Computed values

According to HSE06 on r2SCAN+rVV10 geometries, calcium-doped ZnS, rocksalt phase, doping level 25% of cation sites (zero stress, one Zn36Ca12S48 special quasirandom structure (SQS)) (remark: this method missed its lab check) has a calculated band gap (counting any defect levels) of 2.87 eV. At the HSE06 on r2SCAN+rVV10 geometries level, a ZnBr2/ZrS2 bilayer with CdI2-type ZnBr2 over ZrS2, antiparallel, in AbC AcB stacking (registry given bottom first, anions in caps, strained to a shared lattice constant a) (remark: not checked against measurements) shows a calculated band gap of 2.09 eV.